Computed values

| formula | space group | case | functional | energy gain upon self-trapping [eV] | Et − Ev [eV] | lattice deformation energy [eV] |
|---|---|---|---|---|---|---|
| orthorhombic Rb₂AgNbS₄ | Fddd | small hole polaron | r2SCAN+rVV10 | 0.05 | 0.39 | 0.34 |